Simulation summary

Crystal & Space group & System & Method & Remark & Result \\
\hline
Al$_4$CaMgO$_8$ & P2$_1$/m & - & HSE06 & - & calculated bandgap energy 7.09 eV \\
AsMg$_3$P & P3m1 & - & r2SCAN+rVV10 & - & atomic volume 20.1 Å^3/atom \\
C$_4$HfWZr$_2$ & P6$_3$mc & - & r2SCAN & - & density 10.20 g/cm³; decomposition energy (negative if stable) 26 meV atom⁻¹; cohesive energy 7.81 eV per atom; density of states at the Fermi level 0.06 per eV per atom \\
CaScTiO4F & Pnma & - & HSE06 & - & atomic volume 12.8 Å^3/atom \\
CuGaO$_5$Sc$_2$ & P$\bar{6}$m2 & - & r2SCAN & - & density 4.73 g/cm³; decomposition energy (negative if stable) 22 meV atom⁻¹; cohesive energy 5.99 eV per atom \\
AsRuTe & P2$_1$/c & - & r2SCAN+rVV10 & - & atomic volume 19.7 Å^3/atom \\
Fe2O3 & Ia-3 & - & r2SCAN+U, with faces that a learned potential relaxed and DFT didn't & - & E$_{form}$ of a 5 nm particle from MLFF-relaxed slabs not re-relaxed in DFT -1.559 eV per atom \\
CsS$_3$Ta & P2$_1$ & - & r2SCAN+rVV10 & - & incompressibility 19 GPa \\
Ba11Sb4Te5 & Cc & neutral Te vacancy, Te-rich & r2SCAN+rVV10 & - & E$_f$ 4.54 eV \\
Ag$_2$AsCuSe$_4$ & I$\bar{4}$ & - & the study of doping limits (r2SCAN+rVV10, against HSE06's band edges) & - & n-type doping limit below the CBM 0.16 eV; p-type doping limit above the VBM -0.31 eV; min(n-type doping limit below CBM, p-type doping limit above VBM) -0.31 eV \\
lanthanum metaborate (LaB$_3$O$_6$) & R$\bar{3}$c & - & r2SCAN+rVV10 & - & ΔE$_f$ -2.91 eV per atom \\
Ni2TiSn & P4/mmm & (112) surface, no spin & r2SCAN & - & vacuum work function 3.97 eV \\
W3C2O2 & R-3m & (0001) surface & r2SCAN & - & vacuum work function 7.23 eV \\
Dy$_2$Hf$_2$O$_7$ pyrochlore & - & - & r2SCAN & - & atomic volume 12.9 Å^3/atom \\
N$_{11}$Na$_2$Nb$_4$Ti$_4$V & R$\bar{3}$m & - & LDA & the magnetic order is undecided & magnetic moment 0.00 μB per atom \\
K3LiMo6Se8 & P-1 & neutral Se vacancy & r2SCANh & - & vacancy-induced change in total magnetic moment 0.00 μ_B \\